Simulation summary

crystal  symmetry  theory  mean electron effective mass [electron masses]
Zn7S6Se  Imm2  DFT (r2SCAN)  0.18
tetragonal GaAlPSb  I-4m2  DFT (PBE)  0.09